{"compound": "Cu(111) (clean) vs. a-SiO₂ (4.1 OH nm⁻²)", "system": "initial uptake of MoCl5 after the inhibitor 3-hexyne (100 Pa; a layer with a one-molecule gap in each cell wherever it stays), precursor at 10 Pa", "method": "transition-state theory on optB88-vdW//r2SCAN+rVV10 (no better than guessing on published processes)", "remark": "r2SCAN+rVV10 missed its lab check on sticking probabilities; first steps on ideal surfaces, not a film's selectivity; one patch of a glass that a learned potential made; the slab has a lower form; this approach missed its lab check on selectivity; uptake on Cu(111) may be too high; uptake on SiO2 may be too low", "log10 of the uptake rate on Cu(111) over that on SiO2 (250 °C)": 0.0, "log10 of the uptake rate on Cu(111) over that on SiO2 (400 °C)": 0.4, "log10 of the uptake rate on Cu(111) over that on SiO2 (550 °C)": 0.3}